First-principles data

Q: What does RPBE on r2SCAN geometries give for calcium impurity atoms dissolved in RuTi (Pm-3m) (Δμ_i ≤ 0 and vacancy E_f ≥ 0 as the only bounds on the rich limits, no limits from other compounds) (remark: the same calculation in r2SCAN missed its lab check; may not be converged with the cell's size; this route is in doubt)?
A: The equilibrium activation energy of diffusion by Ru vacancies, from its most stable site (Ru-rich) is 9.35 eV, the equilibrium activation energy of diffusion by Ti vacancies, from its most stable site (Ru-rich) is 4.33 eV, the equilibrium activation energy of diffusion by Ru vacancies, from its most stable site (Ti-rich) is 4.91 eV and the equilibrium activation energy of diffusion by Ti vacancies, from its most stable site (Ti-rich) is 5.81 eV.